First-principles data

orthorhombic K3Na2SnAs3 (Cmce)
functional: HSE06
computed minimum direct band gap: 1.37 eV
computed band gap with SOC: 1.31 eV
computed smallest direct gap including spin–orbit coupling (SOC): 1.31 eV

orpiment (arsenious sulfide) (P2_1/c)
functional: GW (G0W0@r2SCAN)
computed minimum direct band gap: 3.23 eV
quasiparticle renormalization factor Z at the VBM: 0.75
quasiparticle residue at the bottom of the conduction band: 0.78
computed band gap with SOC: 2.99 eV
computed smallest direct gap including spin–orbit coupling (SOC): 3.22 eV
measured: band gap = 2.6 eV (orpiment, approximate); As2S3 (phase not stated): smallest direct gap = 2.8 eV (single crystal, absorption)

orthorhombic Rb2TaI2Br4 (Fmmm)
functional: HSE06
computed minimum direct band gap: 1.20 eV

triclinic C12H34N2Nd2O26P4 (P-1)
functional: HSE06
remark: 4f levels left out
computed minimum direct band gap: 5.61 eV

monoclinic C13H19NO2 (Cc)
functional: HSE06
computed minimum direct band gap: 4.86 eV
computed band gap with SOC: 4.86 eV

La4Mn5Si4O22 (C2/m)
functional: HSE06
computed minimum direct band gap: 2.48 eV

monoclinic NaGd2WO6 (C2/m)
functional: r2SCAN+U
computed minimum direct band gap: 2.01 eV
computed band gap with SOC: 1.95 eV

tetragonal HgInGaSe4 (I-4)
functional: r2SCAN+rVV10
computed minimum direct band gap: 1.21 eV
computed band gap with SOC: 1.09 eV

monoclinic Cs2SiSe3 (C2/m)
functional: HSE06
computed minimum direct band gap: 3.26 eV
computed band gap with SOC: 3.16 eV

monoclinic DyBr3 (dysprosium tribromide) (C2/m)
functional: HSE06
remark: 4f levels left out
computed minimum direct band gap: 4.89 eV

tetragonal InVCl2F (P4/mmm)
functional: HSE06
computed minimum direct band gap: 2.25 eV

monoclinic Cu2CoF6 (Cc)
functional: HSE06
computed minimum direct band gap: 3.18 eV